According to r2SCAN+rVV10, K3NaU2Te6 (C2/m) has an EF-referenced center of mass of the occupied Te 5s partial DOS of -10.48 eV, a number of 5p electrons per tellurium atom in filled states of 4.7 and an EF-referenced center of mass of the occupied Te 5p partial DOS of -2.05 eV.
At the r2SCAN+rVV10 level, YTe2S (No. 63) shows an EF-referenced center of mass of the occupied S 3p partial DOS of -3.31 eV.
At the r2SCAN+rVV10 level, ScGeTe4 (No. 36) shows an EF-referenced center of mass of the occupied Te 5s partial DOS of -10.83 eV, a number of 5p electrons per tellurium atom in filled states of 4.2 and an EF-referenced center of mass of the occupied Te 5p partial DOS of -2.41 eV.
According to r2SCAN+rVV10, Li3Cr2PaTe6 (No. 12) has an EF-referenced center of mass of the occupied Te 5s partial DOS of -11.44 eV, a number of 5p electrons per tellurium atom in filled states of 4.6 and an EF-referenced center of mass of the occupied Te 5p partial DOS of -3.08 eV.
At the r²SCAN level, Ag5SbS6 (C2/m) shows an EF-referenced center of mass of the occupied S 3p partial DOS of -3.38 eV.
At the r2SCAN+rVV10 level, GaNb2Te4 (No. 12) shows an EF-referenced center of mass of the occupied Te 5s partial DOS of -11.38 eV, a number of 5p electrons per tellurium atom in filled states of 4.2 and an EF-referenced center of mass of the occupied Te 5p partial DOS of -3.02 eV.
According to r2SCAN+rVV10, La8SbP3Te4 (No. 166) has an EF-referenced center of mass of the occupied Te 5p partial DOS of -3.54 eV.
According to r2SCAN+rVV10, Ta2PdSe4S2 (C2/m) has an EF-referenced center of mass of the occupied S 3p partial DOS of -3.61 eV.